DFT results

Ca2MnIr3 [#166]
functional: r²SCAN
energy of formation: -0.50 eV/atom

Sc4ZrV23Ge24 [#5]
functional: r²SCAN
energy of formation: -0.46 eV/atom

ScSbS3 [#11]
functional: HSE06
energy of formation: -1.16 eV/atom

Ca3ZrO5 [#140]
functional: r²SCAN+rVV10
energy of formation: -3.14 eV/atom

Rb3K3Se2S4 [#189]
functional: r²SCAN+rVV10
energy of formation: -1.11 eV/atom

Cr5Se8 [#12]
functional: r²SCAN+rVV10
energy of formation: -0.78 eV/atom

ScInS3 [#12]
functional: r²SCAN+rVV10
energy of formation: -1.41 eV/atom

RbNa5Bi2 [P3m1]
functional: r²SCAN+rVV10
energy of formation: -0.47 eV/atom

YFeSi3 [#107]
functional: r²SCAN
energy of formation: -0.48 eV/atom

Y3ScO6 [#206]
functional: r²SCAN+rVV10
energy of formation: -3.90 eV/atom

Mn5Si3O12 [#88]
functional: r²SCAN+U
energy of formation: -2.51 eV/atom

MgP4O6Cl10 [#2]
functional: r²SCAN+rVV10
energy of formation: -1.65 eV/atom